We ran HSE06 on a Te dopant on an O site (Te_O) in baddeleyite-type HfO2 (on the O site with 4 Hf neighbours at a mean 2.20 Å, net spin 1 μB at charge +3 and 0 μB at charge +2, in a metastable form at charge +2) (remark: it has rearranged away from the named sites; one charge is never the lowest (negative U)) and found that its (3+/2+) level relative to the valence band maximum is 2.37 eV and its (3+/2+) level's depth below the conduction band minimum is 3.35 eV.

We ran r²SCAN + spin-orbit coupling + Boltzmann transport with a constant relaxation time on cubic Li2CdPb [F-43m] (r2SCAN structure) (remark: the same calculation in r2SCAN missed its lab check on Hall coefficients for a constant mean free path; the lattice has imaginary phonons at 295 K in one or more functionals) and found that its ordinary low-field Hall coefficient RH at 295 K (negative for electrons) is -45.7 ×10⁻¹⁰ m³/C.

When an In atom (with a share of the trapped electrons; neighbours O at 2.15, 2.20, 2.31 and 2.42 Å; nearest metal In at 2.81 Å; 1.83 Å from the defect) at an O vacancy (charge 0; the missing O was bonded to 2 In and 2 Zn; nearest metals In at 1.3 Å, In at 1.8 Å, Zn at 2.3 Å, Zn at 2.7 Å and Ga at 3.5 Å) in non-crystalline In–Ga–Zn oxide with [In]:[Ga]:[Zn] = 2:1:1 is calculated with LAK ΔSCF on r²SCAN geometries (remark: not checked against measurements; a learned potential made the glass; includes a lasting rearrangement of the glass), the In 3d core-level shift (CLS) from the mean In binding energy in the pristine film is 0.16 eV.

We ran PBEsol on rescaled r²SCAN geometries on one oxygen atom introduced into the amorphous TiSi structure (in one cell, at the most stable site, with nearby atoms Ti 1.94, Ti 1.98, Ti 1.99, Ti 2.02 Å away, without zero-point energy) (remark: not checked against measurements; a learned potential made the glass) and found that its solution energy E_sol at the lowest-energy site (per atom, referenced to triplet O2 gas) is -3.92 eV.

When the reaction [C4H9S]* + Ru(EtCp)2 → EtCp* + [C4H9S]Ru(EtCp) (Ru(EtCp)2 = bis(ethylcyclopentadienyl)ruthenium) at a full inhibitor layer of butanethiol (bound by BuSH + OH* → C4H9S* + H2O; 3.1 per nm²) on a-Ta2O5 (4.7 OH/nm²) (1.27 nm² cell) is calculated with HSE06-D3(BJ)//r²SCAN+rVV10 (remark: not checked against measurements; from a constrained structure, not a true saddle; one patch of a glass that a learned potential made; the slab has a lower form), the ETS relative to the separated reactants is 2.29 eV and the activation barrier from the adsorbed state is 3.16 eV.

We ran ωB97M-V/C-PCM//B3LYP-D4 with no outer waters on the aqueous equilibrium [FeF3(H2O)3] + F⁻ ⇌ [FeF4(H2O)2]⁻ + H2O (remark: the same calculation in ωB97M-V/SMD missed its lab check) and found that its log K for binding at 25 °C is 17.1.

When a defect pair of a Si vacancy defect and a Ge dopant on a Si site (Vac_Si–Ge_Si) in quartz (SiO2) [P3221] (charge 0, atom: Ge with 4 O at 1.72 to 1.81 Å, part of the defect) is calculated with PBEsol ΔSCF on r²SCAN geometries (remark: such values missed their lab check), the Ge 2p core-level binding energy shift relative to substitutional Ge on the Si site in charge state 0 is 0.20 eV.

When an Al atom (bonded to 3 Cl, and to O of the surface) of intact adsorbed AlCl3 on a-Al2O3 (7.2 OH/nm²) (coverage 0.90 per nm²) is calculated with r²SCAN ΔSCF on r²SCAN+rVV10 geometries (remark: not checked against measurements; one small patch, and a learned potential made the glass; the surface is metastable, as it has a lower form; a bond of the surface opens), the Al 2p3/2 binding energy shift relative to Al bonded to 3 Cl in gas-phase AlCl3 is -2.60 eV, the ΔBE_initial(Al 2p3/2) vs. Al bonded to 3 Cl in AlCl3(g) is -1.71 eV and the final-state component ΔE_final of the Al 2p3/2 shift from Al bonded to 3 Cl in AlCl3 gas is -0.89 eV.

We ran PBEsol (partly with r²SCAN force constants) + Boltzmann transport (3- and 4-phonon and isotope scattering) on periclase (MgO) (remark: not checked against measurements) and found that its κL at 200 K is 88.1 W/mK, its κL at 300 K is 54.2 W/mK, its κL at 400 K is 38.7 W/mK and its κL at 600 K is 23.8 W/mK. When MgO (Fm-3m) is measured, the thermal conductivity is 37.7 W/(m K) (cubic, 311 K).

When an O atom (bonded to 2 In and 2 Zn; 2.53 Å from the defect) at an O vacancy holding one H (charge -1; as H on metal; the missing O was bonded to 3 In and 1 Zn; nearest metals In at 1.7 Å, Zn at 2.0 Å, Zn at 2.2 Å, Zn at 2.7 Å and Zn at 3.0 Å) in amorphous In-Zn mixed oxide with a molar In-to-Zn ratio of 1:3 is calculated with r²SCAN (remark: not checked against measurements; a learned potential made the glass; it may ionize in a larger cell; metals trap two of the electrons, and in HSE06 such forms are almost never as stable as charge +1; without the cell's charged background, about 0.2 eV higher per unit of positive charge; with the core hole its sign may differ), the initial-state contribution to the O 1s binding energy shift from the average over O atoms in the defect-free film is 0.03 eV and the initial-state O 1s core-level shift (CLS) from the same atom's binding energy in the pristine structure is -0.42 eV.

We ran HSE06 + Boltzmann transport with a constant mean free path on trigonal La2PI2 [P-3m1] (r2SCAN structure) (remark: the same calculation in r2SCAN missed its lab check; without dispersion, so weakly bound layers or chains may lie too far apart; so anisotropic that a polycrystal's value can lie far from the mean; numerically unsure, as it hardly conducts in one direction) and found that its normal Hall coefficient at 295 K (low field along a, negative for n-type conduction) is -5.68 ×10⁻¹⁰ m³/C, its 295 K low-field ordinary Hall coefficient (B along c, electrons negative, holes positive) is -10.2 ×10⁻¹⁰ m³/C and its orientation-averaged normal Hall coefficient at 295 K (low field, negative for n-type conduction) is -7.17 ×10⁻¹⁰ m³/C.

When a defect pair of a H interstitial and an In vacancy defect (H_i–Vac_In) in monoclinic InGaZnO4 [P2/m] (Ga and Zn ordered in rows, charge -2, Cs symmetry, local vibrational mode: the 2nd highest of 3, a bend or wag of H across its bond to O) is calculated with r²SCAN, the fraction of the mode's kinetic energy localized on the defect's H atom is 0.88 and the modal KE fraction (O neighbour, 0.98 Å from defect H) is 0.09.

When the gas-phase reaction BMe2(OEt) → BHMe2 + MeCHO is calculated with transition-state theory on ωB97M(2)//PBE0-D3(BJ) (remark: not checked against measurements), the log10 k∞ (s⁻¹) at 200 °C is -11.4, the log10 k∞ (s⁻¹) at 300 °C is -7.0 and the log10 k∞ (s⁻¹) at 400 °C is -3.9.

We ran harmonic transition-state theory on rev-vdW-DF2 on ring-opening reaction of cyclo[CCCH2CH2CCCH2CH]* to adsorbed CCH2CH2CCCH2CHC over Ru(0001) (remark: this method missed its lab check on barriers) and found that its decadic logarithm of the forward rate coefficient in s⁻¹ at 200 °C is 8.4, its decadic logarithm of the forward rate coefficient in s⁻¹ at 300 °C is 9.2, its decadic logarithm of the forward rate coefficient in s⁻¹ at 400 °C is 9.7 and its lg(k_rev/s⁻¹) at 300 °C is 0.6.

When the reaction MoO2Br2 → MoOBr2* + O* on bare Co(0001) (0.84 nm² cell) is calculated with RPBE//r²SCAN+rVV10 (remark: not checked against measurements), the energy change from isolated reactants to adsorbed products, surface annealed is -0.30 eV.

When RhSi growth on the Si-terminated (011) surface of MnP-type RhSi (lattice parameters b < a < c) by thermal ALD with Rh(CH2CHCH2)(CO)2 first and SiH4 second (doses: 10 Pa for 2 s then 100 Pa for 10 s, with 5 s purges) is calculated with a mean-field microkinetic model on r²SCAN+rVV10//rev-vdW-DF2 (worse than guessing on published processes) (remark: this model missed its lab check; growth from the precursor alone may be false; the model has no sink for the precursor's carbon, so any that stays limits growth; no sign that the precursor is stable), the maximum ALD window temperature in a 50–400 °C scan is 350 °C.

We ran PBEsol + Boltzmann transport with a constant mean free path on orthorhombic LuRhIn [Pnma] (r2SCAN structure, axes b < a < c) (remark: not checked against measurements) and found that its orbital contribution to the transverse MR ratio (3-axis avg., B·λ = 100 T·nm) is 1.9 %, its orbital contribution to the transverse MR ratio (3-axis avg., B·λ = 1000 T·nm) is 47 %, its orbital LMR at B × MFP = 100 T nm (mean of three axes) is 1.1 % and its orbital LMR at B × MFP = 1000 T nm (mean of three axes) is 22 %.

When the reaction SiH3SiH2SiH2* → SiH3SiH2* + SiH2* on Si-terminated Mo5Si3(110) is calculated with optB88-vdW//rev-vdW-DF2 (remark: not checked against measurements; a bond is so stretched that an adsorbate may be little more than its pieces), the surface reaction energy ΔE, each adsorbate in its own cell is -0.71 eV.

When an O atom (bonded to 1 Al at 1.78 Å, 1 Ga at 1.86 Å and 1 In at 2.14 Å; 0.3 Å into the In0.5Ga0.5As from the interface) in a stack of Al2O3/cation-terminated In0.5Ga0.5As(001) is calculated with HSE06 ΔSCF (remark: atoms' shifts narrowly missed their lab check; one small model of the interface; the alloy is an ordered stand-in; includes this model's interface dipole), the O 1s binding energy shift relative to the average inside the amorphous Al2O3 is -1.24 eV.

We ran LDA on cation-anion co-doped m-HfO2 (P21/c), Y on 6.25% of cation sites, F on 3.12% of anion sites (stress-free, one quasi-random Hf30Y2O62F2 cell) (remark: not checked against measurements) and found that its average ion-clamped dielectric constant ε∞ is 4.87.

When a Mo dopant on a Co site (Mo_Co) in fluorite-type CoSi2 [Fm-3m] is calculated with PBEsol (remark: not checked against measurements), the defect relaxation volume is 9.7 Å3, the biaxial strain coefficient of the defect formation energy ((001) plane, tensile positive), lowest value over all orientations is -284 meV/%, the (dE_f/dε_∥)_max over orientations, (001) biaxial strain, tension positive is 5 meV/%, the lowest slope of formation energy vs. tensile strain among defect orientations, uniaxial stress along [100] is -88 meV/% and the rate of change of the formation energy with uniaxial-stress tensile strain along [100], highest value over orientations is 91 meV/%.

We ran ωB97X-D3(BJ) on gaseous SiH2(OSiMe3)⁺ (singlet, cation of: dihydrido(trimethylsiloxo)silicon) and found that its Hirshfeld charge of the silicon centre is 0.83 e, its partial charge (Hirshfeld) per terminal H on the central Si is 0.01 e and its Hirshfeld charge on the trimethylsiloxo ligand is 0.15 e.

When the reaction H* + H* → H2(g) (recombinative desorption) at neighbouring atoms of two dimers in one row (Si-H and Si-H) on otherwise bare Si(001)-(2×1) with one P atom immediately beneath the site (2.36 nm² cell) is calculated with RPBE//r²SCAN+rVV10 (remark: not checked against measurements; a bare dimer is flat rather than buckled in some state), the ΔE to the non-interacting products (reaction energy) is 1.62 eV and the reaction energy, final state = products on the surface before desorption is 2.22 eV.

When the reaction P=O + HF → P(F)-OH of one molecule with one P=O bond in borophosphosilicate glass with three B and two P to 14 Si (modelled as Si28B6P4O75) (at one 1.45 Å bond picked for a low transition state, with the attacked P bonded to 4 O, and the double bond's O to 1 P) is calculated with r²SCAN+rVV10 (remark: barely checked against measurements; the glass is a bond-switching model; other bonds change too; probably about 0.2 eV too low, to judge by coupled cluster on molecules; the highest of 2 saddles; a higher saddle may lie on the way), the TS energy (relative to the isolated molecule and bare glass) is 0.07 eV and the E_act with respect to the molecule's most favorable state next to the bond is 0.78 eV.